Computed values

Formula & Case & Method & Remark & Zinc-67 quadrupolar coupling C_Q [MHz] & Electric-field-gradient (EFG) asymmetry η \\
\hline
amorphous In-Ga-Zn oxide (In:Ga:Zn = 1:1:2) & Zn atom (bonded to 4 O; 3.49 Å from the defect) at an O vacancy holding two H (charge 0; as two H on metals; the missing O was bonded to 1 In and 3 Zn; nearest metals Zn at 1.8 Å, In at 2.1 Å, Zn at 2.1 Å, Zn at 2.6 Å and Zn at 3.5 Å) & DFT (r2SCAN) & such values missed their lab check; a learned potential made the glass & -14.3 & 0.62 \\